Computed values

Task: estimate the DD-PBE0 result for O interstitial in amorphous In-Ga-Zn-O (In:Ga:Zn = 10:1:1) (peroxide when q = 0, with d(O–In) = 2.09, 2.24 Å for one O, d(O–Zn) = 2.06 Å and d(O–In) = 2.14 Å for the other, εF at the CBM, O-rich limit (½O2 reference)) (remark: a learned potential made the glass; not checked against measurements, and a related check on crystals missed; a single hole may be bound too weakly; one site in one model; a lower form of another sort isn't counted).
Answer: charged-state formation energy (q = -1) 0.26 eV

Task: estimate the r2SCAN on r2SCAN+rVV10 geometries result for a C atom (in C7H18NSi, which has no bond to the surface; bonded to 3 H and Si; one of 3 alike) of reacted trimethyl(pyrrolidino)silane (turned into C7H18NSi (with H from the slab, with no bond to the surface)) on a-SiO2 with OH coverage of 4.1 nm⁻² (surface coverage 0.69 nm⁻²) (remark: one small patch, and a learned potential made the glass; the surface is metastable, as it has a lower form; other products may be lower).
Answer: Bader charge on C in the ground state -0.81 e, q_Bader(C) with the core hole (hole charge included) -1.40 e, core-hole-induced increase in the adsorbate's Bader electron count (overestimates CT) 0.04 and max–min spread in initial-state C 1s chemical shifts among like atoms 0.25 eV

Task: estimate the scalar-relativistic PBE0 result for the S + Ir system (two neutral atoms in free space) (CM-frame energies, classical scattering off the repulsive wall of the lowest electronic state found) (remark: not checked against measurements).
Answer: diffusion cross-section Q⁽¹⁾ at E = 100 eV 3.93 Å², diffusion cross-section Q⁽¹⁾ at E = 300 eV 2.54 Å², diffusion cross-section Q⁽¹⁾ at E = 1000 eV 1.37 Å² and diffusion cross-section Q⁽¹⁾ at E = 3000 eV 0.704 Å²

Q: What does r2SCAN + T-matrix and Boltzmann transport give for Ge_As in cubic boron arsenide (F-43m, cubic) (-1 charge state, 1 × 10²⁰ defects per cm³, excluding phonon scattering by free carriers) (remark: this method missed its lab check on dopants that give free carriers; the change in the bonds probably reaches beyond the atoms calculated)?
A: The κph at T = 200 K is 1250 W/m-K, the κph at T = 400 K is 649 W/m-K and the κph at T = 600 K is 375 W/m-K.

Q: What does transition-state theory on optB88-vdW//r2SCAN+rVV10 give for dicarbonyl(methylcyclopentadienyl)(nitrosyl)molybdenum adsorbed on a full inhibitor layer of (dimethylamino)trimethylsilane (bound by SiMe3(NMe2) → SiC5H14N* + ½ H2; 2.0 per nm²) on clean molybdenum (110) surface (surface cell area 1.54 nm², p = 10 Pa) (remark: not checked against measurements; it binds more strongly between the inhibitors; with estimated vibrations)?
A: The log10 of the equilibrium fractional coverage by the intact molecule at 250 °C, ignoring reactions is -8.5.

Q: What does r²SCAN give for interstitial O in amorphous In2O3 (at a site where it rests at charge 0 as a peroxide ion, with O bonded to In at 2.16 Å, In at 2.22 Å, and O bonded to In at 2.11 Å, In at 2.33 Å, In at 2.53 Å, Fermi level at the conduction band minimum, against ½O2) (remark: a learned potential made the glass; not checked against measurements, and a related check on crystals missed; one site in one model)?
A: The charged-state formation energy (q = 0) is 0.71 eV and the charged-state formation energy (q = -2) is 0.20 eV.

Q: What does r2SCAN+rVV10 give for Se_S point defect in suspended monolayer 1T-ZrS2 (remark: such values missed their lab check)?
A: The (2+/0) defect level above the top of the valence band is -0.30 eV, the (2+/0) defect level below the bottom of the conduction band is 1.83 eV and the position of the +2/0 defect transition level relative to E_vac is -7.10 eV.

Q: What does GGA-PBEsol give for anatase TiO2 with 1 Sc for Ti and 1 Ta for Ti in 16 formula units (lowest arrangement found, stress-free, space group Pmm2) (remark: not checked against measurements)?
A: The lowest Γ-point optical phonon frequency (48-atom cell, no LO-TO splitting) is 52 cm⁻¹ and the maximum optical phonon frequency at Γ (48-atom cell, LO–TO splitting neglected) is 870 cm⁻¹.

Q: What does transition-state theory on optB88-vdW//r2SCAN+rVV10 give for the reaction Hf(NO3)4 → HfN4O12* (with its ring open) at a full inhibitor layer of acetic acid (bound by AcOH → C2H3O2* + ½ H2; 7.6 per nm²), less one molecule per cell, on clean ruthenium (0001) surface (surface cell area 1.57 nm², p = 10 Pa) (remark: not checked against measurements; from a constrained structure, not a true saddle; the adsorbed precursor is ionized, so this holds only at about one per cell; the top may be a constrained point on the way into the layer; with estimated vibrations)?
A: The Arrhenius activation energy of the reaction from the adsorbed state at 250 °C is 0.59 eV and the log10 of the surface reaction rate constant relative to the adsorbed state, k in s⁻¹, T = 250 °C is 6.6.

Task: estimate the PBE0-D3(BJ)/SMD//B3LYP-D4 result for the aqueous reaction H2O2 + Ge(OH)3(SGeH3) → Ge(OH)3(OOH) + SH(GeH3) (undissociated molecules at 1 mol/L in pure water, no explicit solvent) (remark: checked against only a few measurements).
Answer: change in Gibbs energy on reaction at 25 °C 31.0 kJ mol⁻¹

Q: What does r2SCAN-D4/SMD//B3LYP-D4 give for the aqueous cleavage of the Si-N bond of Si(NH2)2F-NHSiH3 (a cluster model of silicon nitride) by H3PO4 with H3O⁺ (3 further explicit waters, etchant at 1 mol/L, its parts already together, associative path) (remark: this method missed its lab check; the change with temperature is unreliable; probably overstates the barrier, as another protonated group would leave first; ωB97M-V's Si-N barriers are far below those from measured etch rates)?
A: The common logarithm of the transition-state theory (TST) rate per bond per second with 1 molar pre-associated etchant at 80 °C is 5.6 and the common logarithm of the transition-state theory (TST) rate per bond per second with 1 molar pre-associated etchant at 160 °C is 7.0.

Q: What does PBE0-D3(BJ)//ωB97X-D3(BJ) give for gaseous GaH2(NEt2) (name: (diethylamido)dihydridogallium) (remark: not checked against measurements; the ion is at best metastable)?
A: The EA_ad is 0.03 eV and the anion VDE is 0.79 eV.

Q: What does RPBE on rescaled rev-vdW-DF2 geometries give for substitutional Mo at the Ru site 4.3 Å below the Al-terminated RuAl(100) surface (remark: the same calculation in rev-vdW-DF2 missed its lab check on pure metals)?
A: The formation energy of substitutional Mo on the Ru site (referenced to the elemental solids) is 1.04 eV.

Q: What does rev-vdW-DF2 give for the band of the symmetric Si-H stretch of SiH2 bonded to C and Ge (one mode per cell) at the reacting site after the step SiH3CH3(g) → SiH2CH3* + H* (at neighbouring atoms of two dimers in one row (bare Ge and bare Ge)) on pristine Si(001)(2×1) (in-plane cell area of 2.4 nm²) (remark: the product may have lower forms)?
A: The average length of the stretching bonds is 1.497 Å.

Q: What does r²SCAN give for interstitial Cu in HfZrO4 (Pc) (an ordered alloy, in the lowest form on its migration path) (remark: a rival form or path lies close; not checked against measurements)?
A: The relaxation volume at charge +2, Fermi level at the top of the valence band is 11.1 Å3 and the V_rel (q = +2, EF = CBM) is 15.3 Å3.

Task: estimate the transition-state theory on r2SCAN+rVV10 result for the reaction O-H* + MoCl5 → O-MoCl4* + HCl at a full inhibitor layer of butyl(dimethylamino)dimethylsilane (bound by SiMe2(nBu)(NMe2) + H* → SiC6H15* + C2H7N; 2.7 per nm²), less one molecule per cell, on amorphous Al2O3 with 7.2×10¹⁴ OH/cm² (surface cell area 1.11 nm², p = 10 Pa) (remark: not checked against measurements; an unconfirmed saddle; one patch of a glass that a learned potential made; the reference layer relaxed to a lower form; the separated products may be too high; the slab has a lower form; with estimated vibrations).
Answer: log10 of the net turnover frequency in s⁻¹ at 250 °C, neglecting competing reactions -0.1, log10 of the net turnover frequency in s⁻¹ at 400 °C, neglecting competing reactions -0.4 and log10 of the net turnover frequency in s⁻¹ at 550 °C, neglecting competing reactions -0.6

Q: What does HSE06-D3(BJ)//r2SCAN+rVV10 give for the etch step (*N)2(*NH)SiF + H2O(g) → (*N)2SiF(OH)···*NH2 (H2O adding across the Si-N back bond (to *NH)) on OH/NH-terminated β-Si3N4(0001) (6.0 OH/nm², 6.0 NH/nm²) (simulation cell of 1.50 nm²) (remark: one edge is a state of the slab's back; the surface is metastable, as it has a lower form)?
A: The computed energy gap Eg of the thin slab with its surface states prior to the reaction is 4.99 eV, the vacuum-aligned HOMO level of the starting slab is -7.22 eV, the slab LUMO energy vs. vacuum before the reaction step is -2.22 eV, the computed band gap of the thin slab at the transition state, including surface states is 5.03 eV and the computed Eg of the thin slab with adsorbed products, surface states included is 5.01 eV.

Q: What does harmonic transition-state theory on r2SCAN+rVV10//rev-vdW-DF2 give for the reaction IrO(hfac)* → Ir(hfac)* + O* on Ir(111) (hfac: hexafluoroacetylacetonate) (remark: the same calculation in rev-vdW-DF2 missed its lab check on barriers)?
A: The decadic logarithm of the forward rate coefficient in s⁻¹ at 200 °C is 3.0, the decadic logarithm of the forward rate coefficient in s⁻¹ at 300 °C is 5.1, the decadic logarithm of the forward rate coefficient in s⁻¹ at 400 °C is 6.5 and the 300 °C reverse rate constant per site at unit coverages, log10(k/s⁻¹) is 6.1.

Q: What does RPBE//r2SCAN+rVV10 give for the reaction BH3(g) + H* → BH2* + H2(g) (exchange with a surface group; the two bonds swap partners) at a surface Si atom on H-covered Si0.75Ge0.25(001)-2×1, strained to the lattice of Si (−1.0%) (2.36 nm² cell) (remark: not checked against measurements; one random arrangement of the alloy; other bonds change too)?
A: The energy change on going from the separated reactants to the separated products is 0.03 eV.

Q: What does HSE06 on r2SCAN geometries give for an O atom (bonded to 3 In; 3.15 Å from the defect) at an O vacancy holding one H (charge +1; as H on metal; the missing O was bonded to 2 In, 1 Ga and 1 Zn; nearest metals Ga at 1.9 Å, Zn at 2.5 Å, In at 2.7 Å, In at 3.1 Å and In at 3.6 Å) in amorphous 3:2:1 indium-gallium-zinc oxide (remark: such values missed their lab check; a learned potential made the glass)?
A: The nuclear quadrupole coupling constant C_Q of ¹⁷O is 5.77 MHz.

Q: What does HSE06 on r2SCAN geometries give for an O atom (bonded to 2 In and 2 Zn; 3.29 Å from the defect) at interstitial H (charge -1; as H on metal; nearest metals Zn at 1.7 Å, Zn at 1.7 Å, In at 2.7 Å, In at 3.0 Å and Zn at 3.0 Å) in amorphous InZnO_x (In/Zn = 1/5) (remark: such values missed their lab check; a learned potential made the glass; usually not the lowest form at this charge)?
A: The nuclear quadrupole coupling constant C_Q of ¹⁷O is 2.44 MHz.

Task: estimate the LAK result for AlB2-type yttrium disilicide (r2SCAN lattice parameters and atomic positions) (remark: the lattice has imaginary phonons at 295 K in one or more functionals).
Answer: Fermi velocity averaged over the Fermi surface 8.26 ×10⁵ m/s

Task: estimate the r2SCAN-D4//ωB97X-D3(BJ) result for gaseous AlMe(NiPr2) (name: (diisopropylamido)(methyl)aluminium) (remark: not checked against measurements).
Answer: IE_v 6.88 eV, AIE 5.58 eV, vertical electron affinity 0.46 eV, EA_ad 0.81 eV and anion VDE 1.11 eV

Q: What does HSE06 on r2SCAN geometries give for a Ga atom (neighbours O at 1.88, 1.89, 1.90 and 2.04 Å; nearest metal Zn at 3.01 Å; 1.94 Å from the defect) at an O vacancy (charge +1; the missing O was bonded to 1 In, 2 Ga and 1 Zn; nearest metals Ga at 1.8 Å, Ga at 1.9 Å, In at 2.7 Å, Zn at 2.9 Å and Zn at 3.7 Å) in amorphous InGaZnO4 of low density (5.24 g/cm³) (remark: a learned potential made the glass; this form is never the stable one in HSE06)?
A: The l = 0 component of the spin population in the atom's PAW augmentation sphere is 0.011 electrons, the p-electron spin moment of the atom within its PAW sphere is 0.022 electrons and the on-site d spin population (PAW sphere) is 0.010 electrons.

Task: estimate the transition-state theory with Eckart tunneling on r2SCAN-D4//ωB97X-D3(BJ) result for the gas-phase formation of RhHCl2 and BH2Cl from RhCl3 and BH3 via ligand exchange (remark: not checked against measurements; in ωB97M-V at 300 °C it's limited by collisions, so only an upper bound; a ground state's spin is unsure; part of the path wasn't followed, so the barrier may be higher; needs a change of spin, so may be far slower; overstated, as the saddle lies below the reactants).
Answer: log10 of the high-pressure-limit rate constant (cm³ molecule⁻¹ s⁻¹) for the singlet pathway at 100 °C -9.2, log10 of the high-pressure-limit rate constant (cm³ molecule⁻¹ s⁻¹) for the singlet pathway at 200 °C -9.2, log10 of the high-pressure-limit rate constant (cm³ molecule⁻¹ s⁻¹) for the singlet pathway at 300 °C -9.1 and log10 of the high-pressure-limit rate constant (cm³ molecule⁻¹ s⁻¹) for the singlet pathway at 400 °C -9.1

Task: estimate the ωB97M-V//ωB97X-D3(BJ) result for the gas-phase dissociative electron attachment e⁻ + SiMe3(tBu) → SiMe2(tBu)⁻ + CH3 (remark: not checked against measurements).
Answer: thermochemical reaction threshold ΔE(0 K) 2.97 eV

Task: estimate the ωB97M-V//PBE0-D3(BJ) result for the gas-phase reaction Sc(acac)3 → Sc(CH3C(O)CHCO)(acac)2 + CH3 (acac: acetylacetonate) (remark: not checked against measurements).
Answer: enthalpy of reaction at 298 K 387.5 kJ mol⁻¹

Q: What does RPBE on r2SCAN geometries give for Co diffusion by exchange with a vacancy in nickel monosilicide (NiSi) (Pnma, orthorhombic) (at a Si lattice site with a paired Si vacancy, cell axes ordered b < a < c, rich limits bounded by the pure elements or by spontaneously forming vacancies, no competing compounds included) (remark: the same calculation in r2SCAN missed its lab check; an upper bound; diffusion in real samples may be far faster)?
A: The diffusion activation energy at the equilibrium vacancy concentration under Ni-rich conditions is 1.52 eV and the diffusion activation energy at the equilibrium vacancy concentration under Si-rich conditions is 2.45 eV.

Task: estimate the PBE0-D3(BJ)//ωB97X-D3(BJ) result for the vapor-phase elimination of atomic Cl from OsOCl3 to give OsOCl2 (remark: not checked against measurements).
Answer: 0 K bond dissociation energy 2.67 eV

Q: What does r2SCAN+rVV10 give for a shorted SrRuO3(001)/BaTiO3(001)/SrRuO3(001) MFM stack (tetragonal P4mm ferroelectric, SrO electrode termination) (17 cation planes thick, ending in TiO2, cubic perovskite SrRuO3 strained to fit the film, abrupt single-domain model, with Zr in place of all the outermost cations at its top interface, polarized away from the top interface, at the interface that the polarization points toward) (remark: not checked against measurements)?
A: The areal density of contacts between titanium in the film and strontium in the electrode is 25.4 per nm², the minimum distance between Ti in the film and Sr in the electrode is 3.40 Å, the mean contact distance between the film's titanium and the electrode's strontium atoms is 3.40 Å, the areal density of contacts between barium in the film and strontium in the electrode is 6.4 per nm², the minimum distance between Ba in the film and Sr in the electrode is 3.97 Å and the mean contact distance between the film's barium and the electrode's strontium atoms is 3.97 Å.

Task: estimate the r2SCAN-D4//PBE0-D3(BJ) result for the gas-phase reaction SnMe(NMe2)3 + H2O → SnMe(NMe2)2(OH) + HNMe2 (remark: not checked against measurements; the barrier from the reactants' complex may be much higher).
Answer: enthalpy of activation at 298 K (one step, relative to separated reactants) -15.6 kJ mol⁻¹

Q: What does r2SCAN+rVV10 give for tetragonal (P42/nmc) Hf0.5Zr0.5O2 with Sc on 12.5% of the cation sites and compensating vacancies on 3.12% of the O sites (clamped to the polar phase's (111) plane at +2% biaxial strain, in its own lowest orientation, one quasi-random Hf14Zr14Sc4O62 cell) (remark: the tetragonal cell is distorted, and is tetragonal only on average)?
A: The effective coordination number of oxygen is 3.4 and the mean bond length around O is 2.142 Å.